Calculated properties

When the reaction NH2* + butanal → N=C4H8* + H2O on amorphous Si3N4 with 4.3 NH2 and 4.3 NH per nm² (1.16 nm² cell) is calculated with r2SCAN+rVV10 (remark: not checked against measurements; its edge-sharing tetrahedra may be unusually reactive; one patch of a glass that a learned potential made; the slab has a lower form), the reaction energy (from the separated reactants to the adsorbed products) is -0.48 eV, the reaction energy (from the separated reactants to the separated products) is 0.12 eV and the desorption energy of the gaseous product is 0.61 eV.

We ran HSE06 on r2SCAN+rVV10 geometries on antipolar orthorhombic (Pbca) HfO2 with Sn on 6.25% of cation sites and uncompensated O vacancies on 3.12% of O sites (relaxed lattice parameters and positions (zero stress), one Hf30Sn2O62 SQS, no configurational averaging) (remark: not checked against measurements) and found that its energy relative to the polar Pca21 phase is -6.8 meV per formula unit.

When an O atom (in a molecule with no bond to the surface; bonded to H and C; donating an H bond to O) of intact adsorbed hexafluoroacetylacetone (enol) on non-crystalline SiO2 carrying 4.1 Si-CH3 terminations per nm² of surface (adsorbed at a surface density of 0.69 × 10¹⁴ per cm²) is calculated with r2SCAN ΔSCF on r2SCAN+rVV10 geometries (remark: its lab check passed, but had no case like this; one small patch, and a learned potential made the glass; at best metastable, as a reacted form is lower), the core-level O 1s binding energy (from the vacuum level of the adsorbate-free surface, calibrated to one measured line) is 539.14 eV, the core-level O 1s binding-energy shift (relative to the substrate's own line) is 1.80 eV, the initial-state part of the O 1s shift (relative to the substrate's own line) is 1.92 eV and the final-state (screening) part of the O 1s shift (relative to the substrate's own line) is -0.12 eV.

We ran RPBE on rescaled rev-vdW-DF2 geometries on inward hopping of O atoms at the Al-terminated (001) facet of θ-CuAl2 (O_ads → O_sub for the weakest-bound of 7 adatoms per cell (9.6 atoms nm⁻²), minimum-energy sites, subsurface site taken within the first 2.15 Å, coadsorbates staying on the surface) (remark: not checked against measurements; the layer reconstructs the surface, and other reconstructions may be lower; a whole plane shifted sideways, so it may depend on the slab's size) and found that its overall barrier (without zero-point energy) is 0.55 eV.